Simulation summary

HSE06 predicts that Ti$_{3}$As$_{4}$O$_{12}$ in Ccc2, No. 37 has an E$_{f}$ of -2.05 eV/atom.

r2SCAN+rVV10 predicts that an Ag$_{2}$InGaSe$_{4}$(121) slab in I$\bar{4}$, No. 82 has a surface energy σ of 0.58 J/m2.

r2SCAN predicts that a NbWSi(210) slab in Pnma, No. 62 has a surface energy σ of 2.17 J/m2.

r2SCAN gives the (103) surface of ScZr2N2 in Immm (remark: on (103), with the saddle 0.24 eV below the gas) an E$_{a}$(NH$_{3}$(g) dissociative adsorption, r2SCAN) of 0.00 eV.

r2SCAN predicts that Y2W2O9 in P21/c has a theoretical electronic band gap of 3.64 eV.

HSE06 gives Mg$_{2}$CdZn$_{2}$S$_{5}$ in I$\bar{4}$m2, No. 119 a theoretical minimum direct band gap of 3.43 eV and a theoretical band-gap energy (incl. SOC) of 3.41 eV.

r2SCAN gives CaYMg$_{6}$ in Amm2, No. 38 a rigidity modulus of 11 GPa and an elastic modulus (E) of 31 GPa.

r2SCANh predicts that Ag$_{40}$ScSb$_{7}$S$_{32}$ in Cm, No. 8 has a net magnetization of 0.00 Bohr magnetons per atom.

r2SCAN+U predicts that Ca$_{24}$Co$_{5}$ScO$_{36}$ in P$\bar{3}$, No. 147 has a volume per atom of 12.2 Å³/atom.

r2SCAN gives a USn$_{2}$(010) slab in Cmmm, No. 65 an E$_{ad}$ of H using r²SCAN of 0.45 eV.

r2SCAN gives a LuYO$_{2}$F$_{2}$(01$\bar{1}$2) slab in R3m, No. 160 a surface energy σ of 0.87 J/m2.

r2SCAN predicts that CsNdCuTe$_{3}$ in Cmcm, No. 63 has a B$_{0}$ of 19 GPa.

r2SCAN gives a neutral O-site vacancy in Li$_{2}$NiSn$_{3}$O$_{8}$ in P4$_{3}$32, No. 212 a change in net spin moment caused by a single vacancy of 0.00 μB.

G0W0 from r2SCAN gives YInS$_{3}$ in P2$_{1}$/m, No. 11 (start: r²SCAN) a min. E$_{g}$^dir (G0W0, r2SCAN start) of 3.56 eV and a G₀W₀/r²SCAN gap difference E$_{g}$(direct) − E$_{g}$(fundamental) of 0.05 eV.

r2SCAN+D4 predicts that α-arsenic triselenide has a B$_{0}$ of 19 GPa. Experiment gives As2Se3 (amorphous) a bulk modulus of 14.038 GPa (298 K, isothermal, ultrasonic interferometry).

r2SCAN+rVV10 gives the (100) surface of Zn2O(SO4) in C2/m an ionisation energy of 7.39 eV.

r2SCAN gives Ag2InAlSeS3 in P1 a theoretical electronic band gap of 1.46 eV.

DD-RSH-CAM predicts that InAlN2 in Pna21 has a theoretical band gap energy E$_{g}$ from DD-RSH-CAM of 3.24 eV. In the lab, Al0.5In0.5N (alloy, wurtzite, P63mc) shows an optical gap of 2.56 eV (film, sputtered on sapphire, degenerate n-type 10^20-10^21 cm-3, Burstein-Moss shifted).

r2SCAN predicts that Na2La2Pd24As16O in Amm2 (no spin) has a density ρ of 8.89 g cm⁻³, an atomization energy per atom of 4.03 eV/atom and a N(E$_{F}$) of 0.494 per eV per atom.

r2SCAN+rVV10 gives YWN$_{2}$ in Pnma, No. 62 a theoretical electronic band gap of 0.00 eV.

r2SCAN predicts that Zr$_{2}$ZnIn$_{3}$ in I4$_{1}$md, No. 109 has a density ρ of 7.87 g cm⁻³, an energy above the convex hull of competing phases of -3 meV per atom, an atomization energy per atom of 3.74 eV/atom and a N(E$_{F}$) of 0.31 per eV per atom.

r2SCANh predicts that Ag16ScGa7B8S32 in I-4 has a volume per atom of 18.9 Å³/atom.

HSE06 gives SiPN3 in Cc a volume per atom of 11.2 Å³/atom.

r2SCAN gives Ni2InGe in P21/m an average energy of a set of vacancies of 1.61 eV.

r2SCAN gives Ca$_{7}$AuSn$_{16}$O$_{32}$ in Cm, No. 8 an E$_{f}$ of -1.96 eV/atom.

G0W0 from r2SCAN (with r2SCAN's spin-orbit coupling added) predicts that ullmannite-type IrSbSe in P2$_{1}$3, No. 198 has a theoretical spin-orbit-corrected G0W0 minimum direct gap of 1.89 eV and a theoretical offset of the smallest direct gap above the band gap in G0W0 with SOC of 0.25 eV.

HSEsol gives BaRh$_{2}$Si$_{9}$ in C2/c, No. 15 a net magnetization of 0.00 Bohr magnetons per atom.

r2SCAN, harmonic gives monoclinic copper germanium sulfide in Cc, No. 9 a min ω$_{opt}$(Γ) (r2SCAN, < 0 if imaginary) of 68 cm-1, a highest optical phonon frequency at the Gamma point calculated with r2SCAN without LO/TO splitting of 398 cm-1, a softest cell-doubling zone-boundary phonon in r2SCAN (imaginary frequencies given as negative) of 53 cm-1, a largest-magnitude imaginary frequency in the r2SCAN phonon spectrum (shown as negative, 0 if none) of 0 cm-1, a highest phonon frequency calculated with r2SCAN of 408 cm-1 and a r²SCAN mean phonon frequency of 208 cm-1.

r2SCAN predicts that a BiMg$_{2}$O$_{4}$(111) slab in Fd$\bar{3}$m, No. 227 has a surface energy σ of 1.15 J/m2.

r2SCAN predicts that NiRhAl$_{2}$ in P4/mmm, No. 123 has a current spin polarisation (positive for majority spin) of 0.00 %, a lowest plasma frequency ω$_{p}$ along any direction of 5.02 eV, a free-carrier plasma frequency along the direction where it is highest of 5.50 eV, a resistivity–mean free path product of 11.1 10⁻¹⁶ Ω m², a minimum ρλ over the transport axes of 10.2 10⁻¹⁶ Ω m² and a resistivity times electron mean free path along the axis where the product is largest of 11.7 10⁻¹⁶ Ω m².

r2SCAN gives NaBa4Sb3O12 in Im-3m a B$_{0}$ of 120 GPa.

r2SCAN+rVV10 predicts that NaSr$_{2}$Ta$_{3}$O$_{9}$ in P$\bar{3}$m1, No. 164 has an equilibrium crystal shape (ECS) elongation of 1, a particle flatness (Wulff model) of 1, a relative area of the most exposed facet family in the Wulff construction of 26 %, an average surface energy of the equilibrium crystal shape of 1.526 J/m2, an energy of formation for a particle 5 nanometres in size of -2.973 eV/atom and an equilibrium morphology sphericity of 0.97.